Calculated properties

1. Hf₄Ta₃MoNb₄ (space group I4mm): TM (remark: doubtful: it includes the strain energy of another functional's geometry) E_mix (ref. HfTaNb and HfMoNb, both P4/nmm) 9.618 meV per atom